DFT results

SiO2(101) (α-cristobalite, 4.9 single silanols/nm²), band of the antisymmetric Si-O stretch of O bonded to two Si (one mode per cell) at the reacting site after the step O-SiMe3* + Si2Cl6 → O-Si(SiCl3)Cl2* + SiMe3Cl (earlier: SiMe3(NMe2) binds at O-H and loses NMe2 as HNMe2; SiCl3 = trichlorosilyl), 1.6 nm² per periodic cell / DFT-PBEsol (remark: such values missed their lab check in r2SCAN+rVV10; the product may have lower forms) / harmonic frequency ω 1104 cm^-1
amorphous HfO2 surface with OH at an areal density of 6.7 nm⁻², F atom (bonded to S, and to Hf of the surface) of intact adsorbed SF4, surface concentration Γ = 0.84 nm⁻² / PBEsol ΔSCF on r2SCAN+rVV10 geometries (remark: its lab check passed, but had no case like this; one small patch, and a learned potential made the glass) / F 1s binding energy (referenced to the vacuum level of the adsorbate-free surface, calibrated to one measured line) 690.00 eV